Q: What does DFT-HSE06 give for Pb6Cd2TeSSe6 [I4mm]?
A: The ρ_calc is 7.721 g/cc, the ⟨d_NN⟩ is 2.901 Å, the lattice parameter along the a axis is 6.130 Å, the c-axis lattice parameter is 24.06 Å, the average distance between S and its 6 nearest neighbours is 3.002 Å and the average distance between Te and its 6 nearest neighbours is 3.095 Å.

Q: What does DFT-PBEsol give for La5 Ni1 Te2 [Pbam] (remark: without LO-TO splitting)?
A: The highest optical phonon frequency at Γ is 142 cm^-1.